Calculated properties

When FePtNi₂ (P6̄m2) is calculated with EAM (force field), the bulk modulus B_0 is 162 GPa.
We ran PBEsol on TaNbN (P4/nmm) and found that its bulk modulus B_0 is 276 GPa.
We ran PET-MAD-S 1.6 (machine-learned potential) on Cu₅Ag₃ (I4/mmm) and found that its bulk modulus B_0 is 116 GPa.
When Pb₆SeSTe₄ (Cmmm) is calculated with PBEsol, the bulk modulus B_0 is 47 GPa.
When Ti3TaNi2Al6 (P2/m) is calculated with SevenNet-0 (machine-learned potential), the bulk modulus B_0 is 148 GPa.
We ran PBEsol on PtBi2 (I4/mmm) and found that its bulk modulus B_0 is 65 GPa.
When BaSrNb₂O₆ (Fm3̄m) is calculated with SevenNet-l3i5 (machine-learned potential), the bulk modulus B_0 is 169 GPa.
When Li₂TaNbO₆ (R3) is calculated with r2SCAN, the bulk modulus B_0 is 125 GPa.
We ran PET-MAD-S 1.6 (machine-learned potential) on ZrTiGeSi₃ (C2) and found that its bulk modulus B_0 is 117 GPa.
We ran MEAM (force field) on Fe₂CoNi (P4/mmm) and found that its bulk modulus B_0 is 196 GPa.
When Sn₂Si₃Ge₅ (Imm2) is calculated with PBE, the bulk modulus B_0 is 59 GPa.
We ran PET-OMat-S+D3(BJ) (machine-learned potential) on Sn₃GeS₄Se₄ (P3m1) and found that its bulk modulus B_0 is 36 GPa.
We ran PBE on Ta2VC3 (I4/mmm) and found that its bulk modulus B_0 is 308 GPa.
We ran PBEsol on Ga₂SbP (P4̄m2) and found that its bulk modulus B_0 is 65 GPa.
When Tl₃Al₃Se₅Te (Cm) is calculated with SevenNet-0+D3(BJ) (machine-learned potential), the bulk modulus B_0 is 29 GPa.
We ran GFN1-xTB (tight binding) on CuAu-ordered Ga₂AsP (P4̄m2) and found that its bulk modulus B_0 is 63 GPa.